{"formula": "amorphous HfO2 with 6.7 OH per nm²", "case": "reaction [C4H9S]* + LaCp3 → C5H5* + [C4H9S]La(C5H5)2* (LaCp3 = tris(cyclopentadienyl)lanthanum) at a full inhibitor layer of butanethiol (bound by BuSH + OH* → C4H9S* + H2O; 3.3 per nm²), 1.19 nm² cell, gas at 10 Pa", "xc": "transition-state theory on HSE06-D3(BJ)//r2SCAN+rVV10", "remark": "not checked against measurements; an unconfirmed saddle; one patch of a glass that a learned potential made; with estimated vibrations", "Arrhenius activation energy of the surface reaction starting from the adsorbed state at 250 °C [eV]": 1.22, "log10(k/s⁻¹) from the adsorbed state at 250 °C": 1.3, "log10 of the forward rate per site in s⁻¹ at 250 °C, ignoring the reverse reaction": -2.1}
{"formula": "clean Cu(111)", "case": "reaction Si(NCO)4 → Si(NCO)3* + NCO*, 10 Pa gas pressure, 0.88 nm² cell", "xc": "transition-state theory on r2SCAN+rVV10", "remark": "this method missed its lab check on sticking probabilities; a higher saddle may lie on the way; an unconfirmed saddle", "Arrhenius activation energy of the surface reaction starting from the adsorbed state at 250 °C [eV]": 1.04, "log10 of the prefactor of the reaction from the adsorbed state in s⁻¹ at 250 °C": 11.4, "log10(k/s⁻¹) from the adsorbed state at 250 °C": 1.4, "decadic logarithm of the reverse reaction rate constant, k in s⁻¹, at 250 °C": -0.2, "log10 of the forward rate per site in s⁻¹ at 250 °C, ignoring the reverse reaction": -5.0}
{"formula": "clean W(110)", "case": "reaction MoCl5 → MoCl4* + Cl* at a full inhibitor layer of acetone (bound by acetone → C3H5O* + ½ H2; 4.7 per nm²), less one molecule per cell,, 10 Pa gas pressure, 1.48 nm² cell", "xc": "transition-state theory on optB88-vdW//r2SCAN+rVV10", "remark": "not checked against measurements; the inhibitors move aside, over an unknown barrier; with estimated vibrations", "Arrhenius activation energy of the surface reaction starting from the adsorbed state at 400 °C [eV]": 0.53, "log10(k/s⁻¹) from the adsorbed state at 400 °C": 9.3, "decadic logarithm of the reverse reaction rate constant, k in s⁻¹, at 400 °C": 11.8, "log10 of the forward rate per site in s⁻¹ at 400 °C, ignoring the reverse reaction": 4.1}
{"formula": "bare Ru(0001)", "case": "reaction Ru(EtCp)2 → C14H17Ru* + H* (by C-H scission; Ru(EtCp)2 = bis(ethylcyclopentadienyl)ruthenium) at a full inhibitor layer of (diethylamino)trimethylsilane (bound by SiMe3(NEt2) → SiC7H18N* + ½ H2; 1.9 per nm²), 1.57 nm² cell, gas at 10 Pa", "xc": "transition-state theory on r2SCAN+rVV10", "remark": "not checked against measurements; the inhibitors move aside, over an unknown barrier; with estimated vibrations", "Arrhenius activation energy of the surface reaction starting from the adsorbed state at 250 °C [eV]": 0.74, "log10 of the prefactor of the reaction from the adsorbed state in s⁻¹ at 250 °C": 12.8, "log10(k/s⁻¹) from the adsorbed state at 250 °C": 5.7, "decadic logarithm of the reverse reaction rate constant, k in s⁻¹, at 250 °C": 5.3, "lg of the reactive collision probability at the surface at 250 °C": -7.2}
{"formula": "dried amorphous SiO2, with strained, exposed Si and 1.4 free OH per nm²", "case": "reaction C6H6N* + H2 → aniline + H* at a full inhibitor layer of aniline (bound by aniline → C6H6N* + H*; 1.4 per nm²), 1.45 nm² cell, gas at 10 Pa", "xc": "transition-state theory on r2SCAN+rVV10", "remark": "this method missed its lab check on layers' densities and losses; a higher saddle may lie on the way; a lower path may exist; one patch of a glass that a learned potential made; the slab has a lower form", "Arrhenius activation energy of the surface reaction starting from the adsorbed state at 250 °C [eV]": 2.31, "log10 of the prefactor of the reaction from the adsorbed state in s⁻¹ at 250 °C": 10.8, "log10(k/s⁻¹) from the adsorbed state at 250 °C": -11.5, "decadic logarithm of the reverse reaction rate constant, k in s⁻¹, at 250 °C": -3.4, "lg of the reactive collision probability at the surface at 250 °C": -24.7}
{"formula": "a-Al2O3 with an OH site density of 7.2 sites/nm²", "case": "reaction C8H11O2Si* + H2 → C8H12O2Si + H* at a full inhibitor layer of trimethoxy(phenyl)silane (bound by SiPh(OMe)3 + H* → SiC8H11O2* + CH4O; 1.8 per nm²), 10 Pa gas pressure, 1.11 nm² cell", "xc": "transition-state theory on r2SCAN+rVV10", "remark": "this method missed its lab check on layers' densities and losses; a higher saddle may lie on the way; one patch of a glass that a learned potential made; the slab has a lower form", "Arrhenius activation energy of the surface reaction starting from the adsorbed state at 250 °C [eV]": 1.99, "log10 of the prefactor of the reaction from the adsorbed state in s⁻¹ at 250 °C": 10.6, "log10(k/s⁻¹) from the adsorbed state at 250 °C": -8.6, "lg of the reactive collision probability at the surface at 250 °C": -22.3}
{"formula": "amorphous Ta2O5 with 4.7 OH per nm²", "case": "reaction [C2H5O]* + MoCl5 → Cl* + [C2H5O]MoCl4 at a full inhibitor layer of ethanol (bound by EtOH + OH* → C2H5O* + H2O; 4.7 per nm²), less one molecule per cell,, 1.27 nm² cell, gas at 10 Pa", "xc": "transition-state theory on rev-vdW-DF2//r2SCAN+rVV10", "remark": "not checked against measurements; from a constrained structure, not a true saddle; one patch of a glass that a learned potential made; the slab has a lower form; the top may be a constrained point on the way into the layer; with estimated vibrations", "Arrhenius activation energy of the surface reaction starting from the adsorbed state at 400 °C [eV]": 0.79, "log10(k/s⁻¹) from the adsorbed state at 400 °C": 6.0}
{"formula": "pristine TiN(100)", "case": "reaction MoCl5 → MoCl4* + Cl* at a full inhibitor layer of methanesulfonic acid (bound by MeSO3H → CH3SO3* + ½ H2; 5.6 per nm²), less one molecule per cell,, 10 Pa gas pressure, 1.78 nm² cell", "xc": "transition-state theory on rev-vdW-DF2//r2SCAN+rVV10", "remark": "not checked against measurements; each molecule is taken to wait as the bound ion; from a constrained structure, not a true saddle; the adsorbed precursor is ionized, so this holds only at about one per cell; with estimated vibrations", "Arrhenius activation energy of the surface reaction starting from the adsorbed state at 400 °C [eV]": 0.46, "log10(k/s⁻¹) from the adsorbed state at 400 °C": 7.3, "log10 of the forward rate per site in s⁻¹ at 400 °C, ignoring the reverse reaction": 1.7}
{"formula": "hydroxylated m-ZrO2(-111) with 4.5 bridging OH/nm²", "case": "reaction Ru(C6H6)(chd) → Ru(C6H6)* + chd (Ru(C6H6)(chd) = (benzene)(1,3-cyclohexadiene)ruthenium), 10 Pa gas pressure, 1.33 nm² cell", "xc": "transition-state theory on optB88-vdW//r2SCAN+rVV10", "remark": "r2SCAN+rVV10 missed its lab check on sticking probabilities; a lower path may exist", "Arrhenius activation energy of the surface reaction starting from the adsorbed state at 250 °C [eV]": 1.96, "log10(k/s⁻¹) from the adsorbed state at 250 °C": -6.0, "decadic logarithm of the reverse reaction rate constant, k in s⁻¹, at 250 °C": 5.8, "lg of the reactive collision probability at the surface at 250 °C": -15.4}
{"formula": "pristine cubic TaN(100), distorted", "case": "reaction Ta(NMe2)5 → Ta(NMe2)4* + NMe2* (Ta(NMe2)5 = pentakis(dimethylamido)tantalum) at a full inhibitor layer of aniline (bound by aniline → C6H6N* + ½ H2; 3.9 per nm²), 10 Pa gas pressure, 1.54 nm² cell", "xc": "transition-state theory on optB88-vdW//r2SCAN+rVV10", "remark": "not checked against measurements; a structure isn't fully relaxed; from a constrained structure, not a true saddle; its electronic state is in doubt; the ideal slab's distortion is peculiar to this cell; with estimated vibrations", "Arrhenius activation energy of the surface reaction starting from the adsorbed state at 250 °C [eV]": 6.61, "log10(k/s⁻¹) from the adsorbed state at 250 °C": -53.5, "lg of the reactive collision probability at the surface at 250 °C": -65.4}
{"formula": "amorphous WO3 with 4.1 OH per nm² (a model of tungsten's native oxide), carrying the product of O-H* + Mo(NtBu)2(NMe2)2 → O-Mo(NtBu)2(NMe2)* + HNMe2", "case": "reaction Mo(NtBu)2(NMe2)* + H2 → MoH(NtBu)2* + HNMe2, 10 Pa gas pressure, 1.46 nm² cell", "xc": "transition-state theory on rev-vdW-DF2//r2SCAN+rVV10", "remark": "not checked against measurements; one patch of a glass that a learned potential made; the precursor's own reaction is doubtful", "Arrhenius activation energy of the surface reaction starting from the adsorbed state at 250 °C [eV]": 1.35, "log10(k/s⁻¹) from the adsorbed state at 250 °C": -2.1, "decadic logarithm of the reverse reaction rate constant, k in s⁻¹, at 250 °C": 2.5, "lg of the reactive collision probability at the surface at 250 °C": -15.2}
{"formula": "clean Mo(110)", "case": "reaction Si(OH)(OtBu)3 → Si(OtBu)3* + OH* (Si(OH)(OtBu)3 = tris(tert-butoxy)(hydroxy)silane) at a full inhibitor layer of (dimethylamino)trimethylsilane (bound by SiMe3(NMe2) → SiC5H14N* + ½ H2; 2.0 per nm²), less one molecule per cell,, 10 Pa gas pressure, 1.54 nm² cell", "xc": "transition-state theory on rev-vdW-DF2//r2SCAN+rVV10", "remark": "not checked against measurements; from a constrained structure, not a true saddle; with estimated vibrations", "Arrhenius activation energy of the surface reaction starting from the adsorbed state at 250 °C [eV]": 1.07, "log10(k/s⁻¹) from the adsorbed state at 250 °C": 2.7, "decadic logarithm of the reverse reaction rate constant, k in s⁻¹, at 250 °C": 3.1, "log10 of the forward rate per site in s⁻¹ at 250 °C, ignoring the reverse reaction": -3.0}
{"formula": "amorphous Si3N4 with 4.3 NH2 and 4.3 NH per nm², carrying the product of N-H* + MoO2(acac)2 → N-MoO2(acac)* + Hacac", "case": "reaction MoO2(acac)* + H2 → MoHO2* + Hacac, 10 Pa gas pressure, 2.33 nm² cell", "xc": "transition-state theory on r2SCAN+rVV10", "remark": "not checked against measurements; its edge-sharing tetrahedra may be unusually reactive; one patch of a glass that a learned potential made; the precursor's own reaction is doubtful; the reference surface relaxed to a lower form; the slab has a lower form", "Arrhenius activation energy of the surface reaction starting from the adsorbed state at 250 °C [eV]": 1.36, "log10 of the prefactor of the reaction from the adsorbed state in s⁻¹ at 250 °C": 10.1, "log10(k/s⁻¹) from the adsorbed state at 250 °C": -2.9, "decadic logarithm of the reverse reaction rate constant, k in s⁻¹, at 250 °C": 10.4, "lg of the reactive collision probability at the surface at 250 °C": -15.6}
{"formula": "Si0.5Ge0.5(100) with Si–Ge dimers each carrying OH on the Si and H on the Ge, the OH alternating sides along the row", "case": "reaction O-[C3H9Si]* + HfCl4 → O-HfCl3* + [C3H9Si]Cl at a full inhibitor layer of (dimethylamino)trimethylsilane (bound by SiMe3(NMe2) + H* → SiC3H9* + C2H7N; 3.3 per nm²), 10 Pa gas pressure, 1.22 nm² cell", "xc": "transition-state theory on rev-vdW-DF2//r2SCAN+rVV10", "remark": "not checked against measurements; a higher saddle may lie on the way; one random arrangement of the alloy; with estimated vibrations", "Arrhenius activation energy of the surface reaction starting from the adsorbed state at 250 °C [eV]": 2.63, "log10(k/s⁻¹) from the adsorbed state at 250 °C": -13.2, "decadic logarithm of the reverse reaction rate constant, k in s⁻¹, at 250 °C": 8.2, "lg of the reactive collision probability at the surface at 250 °C": -27.9}
{"formula": "amorphous MoO3 with 4.1 OH per nm² (a model of molybdenum's native oxide)", "case": "reaction O-H* + Ru(EtCp)2 → O-Ru(EtCp)* + EtCpH (Ru(EtCp)2 = bis(ethylcyclopentadienyl)ruthenium) at a full inhibitor layer of aniline (bound by aniline + OH* → C6H6N* + H2O; 2.7 per nm²), less one molecule per cell,, 1.46 nm² cell, gas at 10 Pa", "xc": "transition-state theory on r2SCAN+rVV10", "remark": "not checked against measurements; an unconfirmed saddle; one patch of a glass that a learned potential made; with estimated vibrations", "Arrhenius activation energy of the surface reaction starting from the adsorbed state at 250 °C [eV]": 0.29, "log10 of the prefactor of the reaction from the adsorbed state in s⁻¹ at 250 °C": 12.9, "log10(k/s⁻¹) from the adsorbed state at 250 °C": 10.1, "lg of the reactive collision probability at the surface at 250 °C": -11.5}